Simulation summary

- MgCd5Se4Te2 in P3m1: DFT-r2SCAN V/N 31 A^3/atom
- Ti2Si in Immm, on the lattice of Ti2Ga: rSCAN average DOS within approximately ±0.2 eV of the Fermi level 0.741 states/eV per atom, average Fermi velocity 3.327 10⁵ m/s
- orthorhombic SnMg4S3Se2 in Imm2: DFT-PBEsol V/N 20 A^3/atom
- MgCdO2 in I-42d: DFT-PBEsol K_0 112 GPa
- CoPtF6 in R-3, -0.8% biaxial strain in the (10-10) plane: DFT-HSE06 net magnetic moment μ 0.4 Bohr magnetons per atom
- monoclinic Rb6H4IBr in C2/m: DFT-PBEsol (remark: without LO-TO splitting) highest phonon wavenumber at q = 0 (without LO–TO splitting) 652 cm⁻¹
- trigonal Cu3O in P-31m: MS-B86bl calculated electronic band gap 0.0 eV
- TaV2SiC4 in P3m1, +2% biaxial strain in the (10-10) plane, other dimensions held: DFT-r2SCAN (remark: without LO-TO splitting) highest phonon wavenumber at q = 0 (without LO–TO splitting) 699 cm⁻¹